DFT results

perovskite SrZrO3 with 1 Sc for Zr and 1 interstitial H in 8 formula units (lowest arrangement found, stress-free, space group P1) was studied in r2SCAN+rVV10 (remark: not checked against measurements), where its effective coordination number of Zr equals 6, its largest displacement of Zr from its ideal site equals 0.13 Å, its mean bond length of Sc equals 2.096 Å, its shortest bond of Sc equals 2.007 Å, its effective coordination number of Sc equals 5.8 and its largest displacement of Sc from its ideal site equals 0.15 Å.